First-principles data

Calculations on gaseous TiCl3(CO) (name: carbonyltrichlorotitanium) with ωB97M-V//ωB97X-D3(BJ) (remark: not checked against measurements) yield an electron affinity E(optimized neutral) − E(optimized anion) of 2.71 eV.
With r2SCAN+rVV10, we obtain for an F atom (bonded to Mo, and to Ru of the surface; one of 3 alike) of intact adsorbed MoF6 on Ru(0001), with a quarter layer of O in hcp hollows (2×2) (coverage 0.99 per nm²) (remark: partly dissociated, with a bond stretched by over 18%) a F–Mo bond length of 2.11 Å, a F–Ru bond length to the surface of 2.13 Å and a vertical offset Δz from the highest non-H atom of the pre-adsorption surface of 0.8 Å.
Calculations on an iron atom occupying a silicon lattice site in 4H-SiC [P6₃mc] (4H polytype, Si(h) site, q = 0, defect concentration 1×10²⁰ cm⁻³) with PBEsol (partly with r2SCAN force constants) + T-matrix and Boltzmann transport (remark: the same calculation in r2SCAN missed its lab check; from a small supercell, whose images affect the defect strongly) yield a defect contribution to the mean phonon scattering rate at 2 THz of 0.15 ns⁻¹, a defect contribution to the mean phonon scattering rate at 3 THz of 0.90 ns⁻¹, a defect contribution to the mean phonon scattering rate at 4 THz of 4.0 ns⁻¹, a defect contribution to the mean phonon scattering rate at 6 THz of 110 ns⁻¹, a defect contribution to the mean phonon scattering rate at 8 THz of 100 ns⁻¹ and a defect contribution to the mean phonon scattering rate at 12 THz of 72 ns⁻¹.
With r2SCAN meta-GGA, we obtain for a Zn atom (bonded to 4 O at 1.91 to 2.06 Å) in amorphous In-Ga-Zn oxide (In:Ga:Zn = 1:1:2) (defect-free, quenched sample 1) (remark: such values missed their lab check; a learned potential made the glass) a QCC C_Q for Zn-67 of 21.7 MHz and an EFG tensor asymmetry of 0.74.